Formula & Space group & Method & Result \\
\hline
Ga4P4Se3S13 & #1 & r²SCAN+rVV10 & max(⟨me*⟩, ⟨mh*⟩) 1.27 m_e; heavier-to-lighter carrier mean effective mass ratio 1.00 \\
defect chalcopyrite HgGa2Se4 & #82 & r²SCAN & max(⟨me*⟩, ⟨mh*⟩) 0.83 m_e \\
Na2TeO3 & #14 & r²SCAN+rVV10 & max(⟨me*⟩, ⟨mh*⟩) 1.59 m_e; heavier-to-lighter carrier mean effective mass ratio 2.08 \\
SrPbS2 & R-3m & r²SCAN & max(⟨me*⟩, ⟨mh*⟩) 0.46 m_e \\
SrYCuSe3 & #63 & r²SCAN & max(⟨me*⟩, ⟨mh*⟩) 0.91 m_e \\
TlSeH & #129 & r²SCAN & max(⟨me*⟩, ⟨mh*⟩) 0.46 m_e \\
Si2O3 & #167 & r²SCAN & max(⟨me*⟩, ⟨mh*⟩) 1.37 m_e; heavier-to-lighter carrier mean effective mass ratio 2.27 \\
NbS2Cl2 & #12 & r²SCAN & max(⟨me*⟩, ⟨mh*⟩) 3.12 m_e \\
Ga7Si2P7 & Pmm2 & r²SCAN & max(⟨me*⟩, ⟨mh*⟩) 0.44 m_e \\
PbS2 & #140 & r²SCAN & max(⟨me*⟩, ⟨mh*⟩) 0.21 m_e \\
KBa2SbO & #123 & r²SCAN+rVV10 & max(⟨me*⟩, ⟨mh*⟩) 0.34 m_e \\
Cd3(BO3)2 & #167 & r²SCAN+rVV10 & max(⟨me*⟩, ⟨mh*⟩) 6.22 m_e; heavier-to-lighter carrier mean effective mass ratio 17.92 \\